amorphous InGaZnO4 of low density (4.75 g/cm³), Zn atom (bonded to 4 O; 3.25 Å from the defect) at an O vacancy holding one H (charge +1; as H on metal; the missing O was bonded to 2 In and 1 Ga; nearest metals Ga at 1.8 Å, In at 2.3 Å, In at 2.7 Å, Zn at 3.2 Å and In at 3.5 Å) | r²SCAN (remark: such values missed their lab check; a learned potential made the glass) | quadrupole coupling C_Q of ⁶⁷Zn: 14.4 MHz | field-gradient asymmetry η: 0.57